DFT results

With DFT (r2SCAN), we obtain for CaLaNi4Si2 in P-6m2 a unscreened plasma energy of free electrons of 5.21 eV, a least unscreened plasma energy over polarisations of 1.96 eV, a lowest plasmon of 13.63 eV, a plasmonic quality −ε1/ε2 at 633 nm of 0.21, a sunlight absorbed by an opaque piece of 40 % and a daylight through a 10 nm film of 36 %. Calculations on Pd4CuAg3 in I4/mmm with DFT (r2SCAN) yield a reflectance (450 nm) of 51 %, a reflectance (550 nm) of 58 %, a reflectance (633 nm) of 61 % and a reflectance (650 nm) of 61 %. With r2SCAN+rVV10, we obtain for triclinic BaAg2ThBr8 in P-1, #2 a volume of 34 Å³ per atom. Calculations on La3CrIn3Ge2 in P-62m with DFT (r2SCAN) yield a states at the Fermi level of 0.33 per eV per atom. Calculations on orthorhombic Y2Zn3Ga in Pmm2, #25 with DFT (r2SCAN) yield an elastic constant (C11) of 99.3 GPa, an elastic constant (C12) of 49.8 GPa, an elastic constant (C13) of 47.6 GPa, an elastic constant (C22) of 170 GPa, an elastic constant (C23) of 40.4 GPa and an elastic constant (C33) of 173 GPa. Calculations on monoclinic Tl2Mn2Cl7 in C2/m, #12 with hybrid DFT (HSE06) yield a theoretical band gap of 0.7 eV. With DFT (r2SCAN), we obtain for orthorhombic CoPdPt in Cmcm, #63 a states at the Fermi level of 0.67 per eV per atom. Calculations on tetragonal MgZrMo in P4/nmm, #129 with DFT (r2SCAN) yield a nearest neighbours (Mo–Mo) of 2.67 Å, a nearest neighbours (Zr–Mo) of 2.92 Å and a nearest neighbours (Mg–Mg) of 3.11 Å. With DFT (r2SCAN), we obtain for rhombohedral Na6NpO6 in R-3, #148 a sizes of spin moments (with spin-orbit coupling, Np) of 0.97 μB and a net spin moment (with spin-orbit coupling) of 0.95 μB per formula unit. Calculations on Ti3P2S8 in P-3m1 with DFT (r2SCAN) yield a mean spins with what they induce (Ti) of 0.67 μB. Calculations on tetragonal CaCo2Zn9 in I41/amd, #141 with DFT (r2SCAN) yield a nearest neighbours (Co–Zn) of 2.47 Å and a nearest neighbours (Ca–Zn) of 3.26 Å. With DFT (r2SCAN), we obtain for LaRh4In in F-43m an electrons per atom (filled shells, La 5d) of 2.4, a band centre from the Fermi level (filled shells, La 5d) of -2.44 eV, an electrons per atom (filled shells, La 4f) of 0.2, a band centre from the Fermi level (filled shells, La 4f) of -1.68 eV, an electrons per atom (filled shells, Rh 4d) of 8.2 and a band centre from the Fermi level (filled shells, Rh 4d) of -2.20 eV. Calculations on orthorhombic SrIrGe2 in Cmcm, #63 with DFT (r2SCAN) yield a mean Bader basin volume (Sr) of 18.4 Å³, a mean Bader basin volume (Ir) of 24.7 Å³ and a mean Bader basin volume (Ge) of 21.0 Å³. Calculations on triclinic C11H19NO4 in P1, #1 with r2SCAN+rVV10 yield an energy of formation of -0.4 eV per atom. With DFT (r2SCAN), we obtain for Hf4CuSi in P4/mcc an interband ε2 (3 eV) of 12 and an interband ε2 (5 eV) of 7.7. With r2SCAN+U, we obtain for tetragonal CuMg14MnO16 in P4/mmm, #123 a magnetisation of 0.21 T and a spin polarisation at Fermi level of -56 %. Calculations on tetragonal Ir2HfGa in P4/mmm, #123 with DFT (r2SCAN) yield a unscreened plasma energy of free electrons of 5.04 eV, a least unscreened plasma energy over polarisations of 2.81 eV, a lowest plasmon of 18.08 eV, a sunlight absorbed by an opaque piece of 48 %, a daylight through a 10 nm film of 31 % and a width of hyperbolic range of 0.69 eV. With DFT (r2SCAN), we obtain for tetragonal W2Ru5SiB2 in P4/mbm, #127 a quadrupole coupling size (B) of 0.204 MHz and a highest NQR line (B) of 0.102 MHz. Calculations on hexagonal IrB (iridium monoboride) in P-6m2, #187 with DFT (r2SCAN) yield an interband ε2 (3 eV) of 14 and an interband ε2 (5 eV) of 12. Calculations on orthorhombic Hf2ZrCo4Si4 in Immm, #71 with DFT (r2SCAN) yield a mean Bader basin volume (Hf) of 12.5 Å³, a mean Bader basin volume (Zr) of 13.8 Å³, a mean Bader basin volume (Co) of 12.9 Å³ and a mean Bader basin volume (Si) of 15.4 Å³. With DFT (r2SCAN), we obtain for Y2IrGa3 in Cm an interband ε2 (3 eV) of 14 and an interband ε2 (5 eV) of 7.8. Calculations on triclinic Mg3Te4O11 in P-1, #2 with r2SCAN+SOC yield a valence spin splitting of 0.00 meV, a valence spin splitting coefficient α of 0.00 eV Å, a conduction spin splitting of 0.00 meV and a conduction spin splitting coefficient α of 0.00 eV Å. Calculations on orthorhombic Fr2AmO3 in Cmc21, #36 with DFT (r2SCAN) yield a site moments (Am) of 4.40 μB. Calculations on PdTi6S12 in C2/m with DFT (r2SCAN) yield a colour CIELAB (L*) of 69, a colour CIELAB (a*) of -1, a colour CIELAB (b*) of 9 and a colour CIELAB (C*) of 9. With r2SCAN shifted to the HSE06 gap, we obtain for trigonal MgZrTeO6 in P-31c, #163 a refractive index at long wavelengths of 1.91, an electronic permittivity of 3.66, a refractive index at 589 nm of 1.95, a birefringence at long wavelengths of 0.136, a birefringence at 589 nm of 0.145 and a Abbe number of 39. With r2SCAN+U, we obtain for Mn2CrO6 in P-31m a states at the Fermi level of 0.25 per eV per atom. With r2SCAN+rVV10, we obtain for rhombohedral K8PuO6 in R-3, #148 a net moment of 0.1 μB per atom. With DFT (r2SCAN), we obtain for tetragonal TiNi6Sn in P4/mmm, #123 an interband ε2 (0.5 eV) of 18, an interband ε2 (0.75 eV) of 52, an interband ε2 (1 eV) of 83, an interband ε2 (1.25 eV) of 54, an interband ε2 (1.5 eV) of 57 and an interband ε2 (2 eV) of 27. With r2SCAN+rVV10 shifted to the HSE06 gap, we obtain for monoclinic Ba3As2S7 in C2/c, #15 a refractive index at long wavelengths of 2.27, an electronic permittivity of 5.14, a refractive index at 589 nm of 2.39, a birefringence at long wavelengths of 0.090, a birefringence at 589 nm of 0.116 and a Abbe number of 13. With DFT (r2SCAN), we obtain for Y6Co2Rh in C2/m a net moment of 0.0 μB per atom. Calculations on hexagonal Y4CuC2S in P-6m2, #187 with DFT (r2SCAN) yield a plasma frequency of 2.05 eV, a rms Fermi velocity of 3.41 ×10⁵ m/s, a resistivity times mean free path of 39.8 ×10⁻¹⁶ Ω m², a lowest plasma frequency of 1.30 eV, a highest plasma frequency of 2.34 eV and a resistivity times mean free path along best axis of 30.8 ×10⁻¹⁶ Ω m². When PdTe (P63/mmc) is measured, the density is 9.18 g/cm³ (kotulskite, nickeline type). Calculations on kotulskite (palladium monotelluride) in P63/mmc, #194 with DFT (r2SCAN) yield a shear modulus of 19.1 GPa, a Young's modulus of 54.1 GPa, a Poisson ratio of 0.41, a density of 8.94 g/cm³, a hydrostatic bulk modulus of 105 GPa and a universal anisotropy index of 0.65.